Compound	Symmetry	Method	Result
BiGaO3	Pcca	hybrid DFT (HSE06)	N$_{v}$*K* (electrons, HSE06) 1; effective mass m* of electrons along the axis of smallest mass from the HSE06 hybrid functional 0.36 m0; largest principal electron effective mass (HSE06) 0.43 m0; smallest HSE06 direct gap between the first and second conduction bands near the band edge 1.45 eV; assured HSE06 conduction-band complexity factor 1; assured HSE06 electron DOS effective mass 0.39 m0
magnesium metaborate	Pbcn	hybrid DFT (HSE06)	N$_{v}$*K* (electrons, HSE06) 1; effective mass m* of electrons along the axis of smallest mass from the HSE06 hybrid functional 0.39 m0; largest principal electron effective mass (HSE06) 0.57 m0; smallest HSE06 direct gap between the first and second conduction bands near the band edge 0.89 eV; assured HSE06 conduction-band complexity factor 1; assured HSE06 electron DOS effective mass 0.50 m0
BaGeS$_{3}$	P2$_{1}$/c	hybrid DFT (HSE06)	N$_{v}$*K* (electrons, HSE06) 5.5; effective mass m* of electrons along the axis of smallest mass from the HSE06 hybrid functional 0.47 m0; largest principal electron effective mass (HSE06) 4.05 m0; smallest HSE06 direct gap between the first and second conduction bands near the band edge 0.05 eV; assured HSE06 conduction-band complexity factor 5.5; assured HSE06 electron DOS effective mass 3.03 m0
Ge$_{8}$Te$_{7}$Se	R3m	hybrid DFT (HSE06)	N$_{v}$*K* (electrons, HSE06) 1.2; effective mass m* of electrons along the axis of smallest mass from the HSE06 hybrid functional 0.12 m0; largest principal electron effective mass (HSE06) 0.45 m0; smallest HSE06 direct gap between the first and second conduction bands near the band edge 0.12 eV; assured HSE06 conduction-band complexity factor 1.2; assured HSE06 electron DOS effective mass 0.26 m0
silicon monotelluride	R3m	hybrid DFT (HSE06)	N$_{v}$*K* (electrons, HSE06) 6.9; effective mass m* of electrons along the axis of smallest mass from the HSE06 hybrid functional 0.11 m0; largest principal electron effective mass (HSE06) 0.20 m0; smallest HSE06 direct gap between the first and second conduction bands near the band edge 0.05 eV; assured HSE06 conduction-band complexity factor 3.6; assured HSE06 electron DOS effective mass 0.42 m0
monoclinic strontium orthosilicate	-	hybrid DFT (HSE06)	N$_{v}$*K* (electrons, HSE06) 1; effective mass m* of electrons along the axis of smallest mass from the HSE06 hybrid functional 0.40 m0; largest principal electron effective mass (HSE06) 0.47 m0; smallest HSE06 direct gap between the first and second conduction bands near the band edge 1.03 eV; assured HSE06 conduction-band complexity factor 1; assured HSE06 electron DOS effective mass 0.43 m0
InAl2P3	Imm2	hybrid DFT (HSE06)	N$_{v}$*K* (electrons, HSE06) 1.8; effective mass m* of electrons along the axis of smallest mass from the HSE06 hybrid functional 0.27 m0; largest principal electron effective mass (HSE06) 0.54 m0; smallest HSE06 direct gap between the first and second conduction bands near the band edge 0.66 eV; assured HSE06 conduction-band complexity factor 1.2; assured HSE06 electron DOS effective mass 0.40 m0
SnGa$_{4}$O$_{8}$	C2/m	hybrid DFT (HSE06)	N$_{v}$*K* (electrons, HSE06) 1; effective mass m* of electrons along the axis of smallest mass from the HSE06 hybrid functional 0.27 m0; largest principal electron effective mass (HSE06) 0.32 m0; smallest HSE06 direct gap between the first and second conduction bands near the band edge 2.95 eV; assured HSE06 conduction-band complexity factor 1; assured HSE06 electron DOS effective mass 0.29 m0
In$_{2}$MgGeN$_{4}$	I-42m	hybrid DFT (HSE06)	N$_{v}$*K* (electrons, HSE06) 1; effective mass m* of electrons along the axis of smallest mass from the HSE06 hybrid functional 0.17 m0; largest principal electron effective mass (HSE06) 0.19 m0; smallest HSE06 direct gap between the first and second conduction bands near the band edge 2.6 eV; assured HSE06 conduction-band complexity factor 1; assured HSE06 electron DOS effective mass 0.17 m0
Cd$_{4}$Te$_{3}$Se	Pmm2	hybrid DFT (HSE06)	N$_{v}$*K* (electrons, HSE06) 0.9; effective mass m* of electrons along the axis of smallest mass from the HSE06 hybrid functional 0.11 m0; largest principal electron effective mass (HSE06) 0.11 m0; smallest HSE06 direct gap between the first and second conduction bands near the band edge 1.82 eV; assured HSE06 conduction-band complexity factor 0.9; assured HSE06 electron DOS effective mass 0.10 m0
AlGeSe	R-3m	hybrid DFT (HSE06)	N$_{v}$*K* (electrons, HSE06) 5.7; effective mass m* of electrons along the axis of smallest mass from the HSE06 hybrid functional 0.47 m0; largest principal electron effective mass (HSE06) 0.78 m0; smallest HSE06 direct gap between the first and second conduction bands near the band edge 0.22 eV; assured HSE06 conduction-band complexity factor 2.6; assured HSE06 electron DOS effective mass 0.83 m0
Zn$_{4}$SeS$_{3}$	I-42m	hybrid DFT (HSE06)	N$_{v}$*K* (electrons, HSE06) 1; effective mass m* of electrons along the axis of smallest mass from the HSE06 hybrid functional 0.19 m0; largest principal electron effective mass (HSE06) 0.19 m0; smallest HSE06 direct gap between the first and second conduction bands near the band edge 1.06 eV; assured HSE06 conduction-band complexity factor 1; assured HSE06 electron DOS effective mass 0.19 m0
spinel ZnGa2O4	Fd-3m	hybrid DFT (HSE06)	N$_{v}$*K* (electrons, HSE06) 1; effective mass m* of electrons along the axis of smallest mass from the HSE06 hybrid functional 0.28 m0; largest principal electron effective mass (HSE06) 0.28 m0; assured HSE06 conduction-band complexity factor 1; assured HSE06 electron DOS effective mass 0.28 m0; minimum direct CB1–CB2 splitting near the CBM (HSE06, up to 5 eV) 3.56 eV
Ba3Sn2P4	P21/c	hybrid DFT (HSE06)	N$_{v}$*K* (electrons, HSE06) 1.8; effective mass m* of electrons along the axis of smallest mass from the HSE06 hybrid functional 0.19 m0; largest principal electron effective mass (HSE06) 1.53 m0; smallest HSE06 direct gap between the first and second conduction bands near the band edge 0.04 eV; assured HSE06 conduction-band complexity factor 1.8; assured HSE06 electron DOS effective mass 0.62 m0
GeSi$_{7}$	R3m	hybrid DFT (HSE06)	N$_{v}$*K* (electrons, HSE06) 7.8; effective mass m* of electrons along the axis of smallest mass from the HSE06 hybrid functional 0.28 m0; largest principal electron effective mass (HSE06) 0.29 m0; smallest HSE06 direct gap between the first and second conduction bands near the band edge 0.13 eV; assured HSE06 conduction-band complexity factor 7.8; assured HSE06 electron DOS effective mass 1.10 m0
Mg2ZnS3	Cc	hybrid DFT (HSE06)	N$_{v}$*K* (electrons, HSE06) 1; effective mass m* of electrons along the axis of smallest mass from the HSE06 hybrid functional 0.25 m0; largest principal electron effective mass (HSE06) 0.26 m0; smallest HSE06 direct gap between the first and second conduction bands near the band edge 1.24 eV; assured HSE06 conduction-band complexity factor 1; assured HSE06 electron DOS effective mass 0.25 m0
BeZn$_{4}$S$_{5}$	I-4m2	hybrid DFT (HSE06)	N$_{v}$*K* (electrons, HSE06) 1; effective mass m* of electrons along the axis of smallest mass from the HSE06 hybrid functional 0.23 m0; largest principal electron effective mass (HSE06) 0.27 m0; smallest HSE06 direct gap between the first and second conduction bands near the band edge 0.33 eV; assured HSE06 conduction-band complexity factor 1; assured HSE06 electron DOS effective mass 0.24 m0
Sn$_{2}$Ba$_{3}$S$_{7}$	P2$_{1}$/c	hybrid DFT (HSE06)	N$_{v}$*K* (electrons, HSE06) 2; effective mass m* of electrons along the axis of smallest mass from the HSE06 hybrid functional 0.79 m0; largest principal electron effective mass (HSE06) 2.50 m0; smallest HSE06 direct gap between the first and second conduction bands near the band edge 0.00 eV; assured HSE06 conduction-band complexity factor 1; assured HSE06 electron DOS effective mass 0.53 m0
Be$_{2}$Si$_{2}$AsP$_{3}$	C2	hybrid DFT (HSE06)	N$_{v}$*K* (electrons, HSE06) 1; effective mass m* of electrons along the axis of smallest mass from the HSE06 hybrid functional 0.25 m0; largest principal electron effective mass (HSE06) 0.54 m0; smallest HSE06 direct gap between the first and second conduction bands near the band edge 0.22 eV; assured HSE06 conduction-band complexity factor 1; assured HSE06 electron DOS effective mass 0.38 m0
GaSiO$_{3}$	P-31m	hybrid DFT (HSE06)	N$_{v}$*K* (electrons, HSE06) 1; effective mass m* of electrons along the axis of smallest mass from the HSE06 hybrid functional 0.33 m0; largest principal electron effective mass (HSE06) 0.48 m0; smallest HSE06 direct gap between the first and second conduction bands near the band edge 1.92 eV; assured HSE06 conduction-band complexity factor 1; assured HSE06 electron DOS effective mass 0.41 m0
SrGa2O4	P21/c	hybrid DFT (HSE06)	N$_{v}$*K* (electrons, HSE06) 1; effective mass m* of electrons along the axis of smallest mass from the HSE06 hybrid functional 0.37 m0; largest principal electron effective mass (HSE06) 0.41 m0; smallest HSE06 direct gap between the first and second conduction bands near the band edge 1.7 eV; assured HSE06 conduction-band complexity factor 1; assured HSE06 electron DOS effective mass 0.38 m0